First-principles data

We ran DFT-HSE06 on BaSiSe₃(001) surface (C2/m) (21.3 Å film) and found that its surface energy per unit area is 0.11 J m⁻². When neutral Co_Nb in CuCo₂Nb (Fm3̄m) (32-atom cell, from the pure elements) is calculated with PET-OMat-S (machine-learned potential), the defect formation energy is 1.21 eV. When neutral Bᵢ in Ga₂IrZr (Cmcm) (32-atom cell, from the pure elements) is calculated with PET-MAD-S 1.6 (machine-learned potential) (remark: doubtful), the defect formation energy is 1.95 eV. When the (110) surface of SrTcO3 (C2/m) (10.4 Å film) is calculated with DFT-PBEsol, the ionization potential (IP) is 3.71 eV. When a (100) film of AlAg (about 9 Å thick ({110} on the underlying cubic axes)) is calculated with DFT-r2SCAN, the vacuum work function is 4.07 eV. When PdRu₄Si₅(110) surface (P4/mmm) (4.1 Å film) is calculated with DFT-HSE06 (remark: doubtful: it includes the strain energy of another functional's geometry), the surface energy per unit area is 1.66 J m⁻². When VFe2Pd6 (Fmmm) is calculated with BEEF-vdW (remark: doubtful), the total magnetic moment per atom is 0.59 Bohr magnetons per atom. When Ni₃PdCo₃(100) surface (I4mm) (3.8 Å film) is calculated with WC, the total magnetic moment per atom is 1.19 Bohr magnetons per atom. We ran DFT-r2SCAN on neutral Nᵢ in Hf₄GeC₂Bi (P6̄m2) (32-atom cell) and found that its N(E) within ~0.4 eV of EF is 0.350 states/eV per atom. When HgNa₂K₂As₂ (R3̄m) is calculated with DFT-HSE06, the theoretical band gap Eg is 1.28 eV. When Al₄AgNi₃(110) surface (P4/mmm) (4.1 Å film) is calculated with r²SCAN+rVV10 (remark: doubtful), the N(E) within ~0.2 eV of EF is 0.432 states/eV per atom. When Te_Se in VW₃S₇Se (P3m1) (1 in 4) is calculated with r²SCAN+D3(BJ), the lattice parameter along the a axis is 3.191 Å, the lattice parameter c is 24.83 Å, the average of the 3 shortest interatomic distances from the doping site is 2.698 Å and the relative change in mean atomic volume is 0.803 %. We ran SOGGA on Fe₂YGeP(100) surface (I4mm) (7.7 Å film) (remark: doubtful) and found that its vacuum work function is 4.21 eV. When GaAlBa₃GeSi (Cc) is calculated with DFT (LDA) (remark: doubtful: it includes the strain energy of another functional's geometry), the energy relative to the composition-weighted average of Ba₃Al₂GeSi and Ba₃Ga₂GeSi in their C2/c forms is -3.106 meV per atom. We ran DFT-HSE06 on Mn₃NaO₆(010) surface (C2/m) (12.6 Å film) and found that its total magnetic moment per atom is 0.93 Bohr magnetons per atom. When Bi substituting for In in chalcopyrite CuInSe2 (I-42d) (1 in 8) is calculated with DFT-r2SCAN, the lattice parameter along the a axis is 5.838 Å, the lattice parameter c is 11.72 Å, the average of the 4 shortest interatomic distances from the doping site is 2.819 Å and the relative change in mean atomic volume is 1.643 %.